{"formula": "ordered Ta0.2Nb0.8N", "sg": "P-6m2, No. 187", "xc": "GGA-PBEsol", "enthalpy of formation [eV per atom]": -1.33}
{"formula": "VSnSSe3", "sg": "Cm", "xc": "PBE+D3(BJ)", "enthalpy of formation [eV per atom]": -0.50}
{"formula": "tetragonal ZrO2", "xc": "r²SCAN", "remark": "doubtful: it includes the strain energy of another functional's geometry", "enthalpy of formation [eV per atom]": -3.77, "measured": "ZrO2 (monoclinic, P21/c): formation enthalpy = -263.1 kcal/mol, or -3.803 eV/atom (298 K)"}
{"formula": "Ni6PtFe", "sg": "Fm-3m, No. 225", "xc": "GGA-PBE", "remark": "doubtful: it includes the strain energy of another functional's geometry", "enthalpy of formation [eV per atom]": -0.05}
{"formula": "ordered Ga0.75Al0.25N", "sg": "Pm, No. 6", "xc": "GGA-PBE", "remark": "doubtful: it includes the strain energy of another functional's geometry", "enthalpy of formation [eV per atom]": -0.82}
{"formula": "AgLiCl2", "sg": "P4/mmm, No. 123", "xc": "PET-OMAD-S (machine-learned potential)", "enthalpy of formation [eV per atom]": -1.12}
{"formula": "beta-NaFeO2-type ZnGeN2", "xc": "PBE+D3(BJ)", "remark": "doubtful: it includes the strain energy of another functional's geometry", "enthalpy of formation [eV per atom]": -0.26}
{"formula": "Ga2InSb3Te9", "case": "2D form", "xc": "GGA-PBEsol", "enthalpy of formation [eV per atom]": -0.12}
{"formula": "NbTaSe5", "sg": "P2/m, No. 10", "xc": "PET-MAD-S 1.6 (machine-learned potential)", "enthalpy of formation [eV per atom]": -0.52}
{"formula": "NiCu4La", "sg": "Cmmm, No. 65", "xc": "optB86b-vdW", "enthalpy of formation [eV per atom]": -0.20, "measured": "NiCu4La (P6/mmm): formation enthalpy = -93.3 kJ/mol (298 K)"}
{"formula": "ScGaF6", "sg": "R-3", "xc": "PW91", "enthalpy of formation [eV per atom]": -3.32}
{"formula": "Sn2Pb2Ge4SeS7", "sg": "Cm", "xc": "PET-OMat-S (machine-learned potential)", "remark": "doubtful: it includes the strain energy of another functional's geometry", "enthalpy of formation [eV per atom]": -0.36}
{"formula": "HgCuLiI4", "sg": "P222, No. 16", "xc": "GGA-PBEsol", "enthalpy of formation [eV per atom]": -0.70}
{"formula": "Hf5C2N3", "sg": "R-3m", "xc": "GGA-PBE", "enthalpy of formation [eV per atom]": -1.44}
{"formula": "Mg3O2Se", "sg": "P-3m1", "xc": "GGA-PBE", "enthalpy of formation [eV per atom]": -1.92}
{"formula": "InLiRbCsCl6", "sg": "F-43m, No. 216", "xc": "GGA-PBEsol", "enthalpy of formation [eV per atom]": -1.70}